First-principles data

[r2SCAN] GaAs in F-43m, ordered alloy with P on 1 of 8 As sites, neutral Ga8As7P cell of symmetry F-43m, in shear on (111) along [11-2], other stresses relaxed: relative volume change at 21% shear strain = -0.8 %, relative volume change at 24.5% shear strain = -1.2 %, relative volume change at 28% shear strain = -1.7 %, relative volume change at 31.5% shear strain = -2.2 %, relative volume change at 35% shear strain = -3.0 %, relative volume change at 38.5% shear strain = -3.8 %
[r2SCAN] tetragonal Al3 Ta1 in I4/mmm, D022 structure, under a constant hydrostatic pressure of 8 GPa, in tension along [001], other stresses relaxed, stress and strain counted from the hydrostatic state (remark: past the first instability in r2SCAN): volume change at 17.5% tensile strain = 13.2 %, volume change at 20% tensile strain = 15.2 %, volume change at 22.5% tensile strain = 17.2 %, volume change at 25% tensile strain = 19.3 %, volume change at 27.5% tensile strain = 21.3 %, volume change at 30% tensile strain = 23.4 %